Formula, Symmetry, Functional, Remark, Mean electron mass [m_e]
Hg1 Pb3 Se5 Sn1, "Cm, #8", DFT-r2SCAN, doubtful, 0.17